At the PBEsol level, Sc6SiSe5 [C2/m] shows a density of states within about 0.4 eV of the Fermi level of 0.460 states/eV per atom, a shear modulus (Hill average) of 49.46 GPa, a Young's modulus (Hill average) of 124.6 GPa, a Poisson's ratio (Hill average) of 0.260, a longitudinal speed of sound in a polycrystal of 5.600 km/s and a transverse speed of sound in a polycrystal of 3.191 km/s.
At the r2SCAN level, the (10-10) surface of Cu4Zn3Al2 [P-3m1] (7.2 Å film) (remark: doubtful: the cells may differ in a second way, such as a distortion that only some of them made, so their differences needn't come from the stated change) shows a mean distance to the nearest neighbour of 2.494 Å, a distance between the film's outermost nuclei of 5.470 Å and a shortest distance between two atoms of 2.449 Å.
At the WC level, the (100) surface of TiCu2 [Cmcm] (7.9 Å film) shows a density of states within about 0.4 eV of the Fermi level of 1.068 states/eV per atom.
At the r2SCAN level, a neutral sulfur vacancy (Vac_S) (next to 1 Nb and 2 V) in a sheet of VMoNbS6 (27-atom supercell) shows a height between the outermost atoms of 3.196 Å, a mean outward shift of the defect site's first shell of neighbours of 0.179 Å and a largest shift of a host atom of 0.586 Å.
At the r2SCAN level, a neutral antimony vacancy (VSb) (site 6 of 7) in GaAl6Sb7 [R3m] (42-atom supercell) shows a mean outward shift of the defect site's first shell of neighbours of -0.341 Å and a largest shift of a host atom of 0.655 Å.
At the r2SCAN level, AgCuZnGeTe4 [I-4] shows a lattice constant a of 6.131 Å and a lattice constant c of 12.29 Å.
According to HSE06, a phosphorus-on-sulfur substitution (PS) in CoTeS2 [R-3m] (25% P doping) has a density of states within about 0.4 eV of the Fermi level of 0.299 states/eV per atom.
According to HSE06, the (001) surface plane of MnTiO3 (manganese metatitanate) [Pnma] (10.2 Å thick film) (remark: not the ground state) has an ionization energy of 6.2 eV.